DFT results

PET-OMat-S (machine-learned potential) predicts that BaN2 (space group C2/c) (-1.2% uniaxial strain along [100]) has an energy relative to the unstrained cell of 0.233 meV/atom and a uniaxial stress, positive in tension of -0.335 GPa.
PBEsol predicts that Al2PAs (space group R3m) (+1% biaxial strain in the (0001) plane, other dimensions held) has an energy relative to the unstrained cell of 2.496 meV/atom and a mean in-plane stress, positive in tension of 1.873 GPa.
BKS (force field) gives high tridymite (SiO2) (-2% biaxial strain in the (11-20) plane) an energy relative to the unstrained cell of 10.01 meV/atom and a mean in-plane stress, positive in tension of -4.657 GPa.
SevenNet-l3i5 (machine-learned potential) predicts that K3B2Nb3O12 (space group P31m) (+1.6% biaxial strain in the (0001) plane) has an energy relative to the unstrained cell of 6.739 meV/atom and a mean in-plane stress, positive in tension of 4.813 GPa.
SevenNet-l3i5 (machine-learned potential) gives BeZnO2 (space group Pmn21) (-3% biaxial strain in the (001) plane) an energy relative to the unstrained cell of 17.80 meV/atom and a mean in-plane stress, positive in tension of -10.55 GPa.
PBEsol predicts that hcp Ag (space group P63/mmc) (+1.5% biaxial strain in the (0001) plane) (remark: doubtful) has an energy relative to the unstrained cell of 4.173 meV/atom.
RPBE predicts that Mg3ZnO4 (space group Pm-3m) (-1.2% uniaxial strain along [111]) has an energy relative to the unstrained cell of 1.380 meV/atom and a uniaxial stress, positive in tension of -3.708 GPa.
r2SCAN gives Ge7Si (space group P3m1) (+1% biaxial strain in the (0001) plane) an energy relative to the unstrained cell of 2.511 meV/atom and a mean in-plane stress, positive in tension of 1.846 GPa.
PBE gives Sn2Ge3SiN8 (space group C2/m) (+1.6% uniaxial strain along [100]) an energy relative to the unstrained cell of 3.139 meV/atom and a uniaxial stress, positive in tension of 5.660 GPa.
GFN1-xTB (tight binding) predicts that PbRu3O8 (space group Cmmm) (-1% biaxial strain in the (001) plane) has an energy relative to the unstrained cell of 0.518 meV/atom and a mean in-plane stress, positive in tension of -1.355 GPa.
PBEsol predicts that tetragonal ZrO2 (-1.5% uniaxial strain along [110]) has an energy relative to the unstrained cell of 3.519 meV/atom and a uniaxial stress, positive in tension of -6.468 GPa.
PBE gives La2NiZnSb4 (space group P-4m2) (-2.4% biaxial strain in the (110) plane) (remark: doubtful) an energy relative to the unstrained cell of 10.70 meV/atom.